Zn3BPO7 (Cm), Cd_Zn (site 1 of 3), 1 in 12; r2SCAN+rVV10 (remark: doubtful: the cell isn't fully relaxed); calculated max. energy gap near EF: 3.810 eV; calculated HOMO-LUMO energy gap ΔEHL: 3.810 eV
Al4GaB3N8 (Cm), Ga_B (q = 0) (site 1 of 3), 32-atom cell; HSE06; calculated max. energy gap near EF: 5.591 eV; calculated HOMO-LUMO energy gap ΔEHL: 5.591 eV
GaAl2Sb3 (P2); r2SCAN+D3(BJ); calculated max. energy gap near EF: 1.012 eV; calculated HOMO-LUMO energy gap ΔEHL: 1.012 eV
BaCu2O2 (I41/amd), Se substituting for O, 1 in 12; PBEsol+U; calculated max. energy gap near EF: 1.718 eV; calculated HOMO-LUMO energy gap ΔEHL: 1.718 eV
weberite-type TaGd3O7 (C2221); PBE0; calculated max. energy gap near EF: 5.759 eV; calculated HOMO-LUMO energy gap ΔEHL: 5.759 eV; largest local magnetic moment (spin contribution): 6.945 μB
HgMgSe2 (P21/m); HSE06; calculated max. energy gap near EF: 1.252 eV; calculated HOMO-LUMO energy gap ΔEHL: 1.252 eV
In2GaSb3 (P21), neutral O interstitial, 24-atom cell; r2SCANh; calculated max. energy gap near EF: 0.646 eV; calculated HOMO-LUMO energy gap ΔEHL: 0.646 eV
germanium carbide (GeC) (P3m1), N_C (site 4 of 5), 1 in 15; PBEsol; calculated max. energy gap near EF: 1.655 eV; calculated HOMO-LUMO energy gap ΔEHL: 0.000 eV
HgNaCsS2 (C2/m); HSE06; calculated max. energy gap near EF: 3.405 eV; calculated HOMO-LUMO energy gap ΔEHL: 3.405 eV
Ag2FeGeSe4 (Pmn21); PBE0; calculated max. energy gap near EF: 1.816 eV; calculated HOMO-LUMO energy gap ΔEHL: 1.816 eV; largest local magnetic moment (spin contribution): 3.431 μB
SrYF5 (C2/c); PBEsol; calculated max. energy gap near EF: 7.219 eV; calculated HOMO-LUMO energy gap ΔEHL: 7.219 eV
GaAl3P2Sb2 (Cm); HSE06; calculated max. energy gap near EF: 1.232 eV; calculated HOMO-LUMO energy gap ΔEHL: 1.232 eV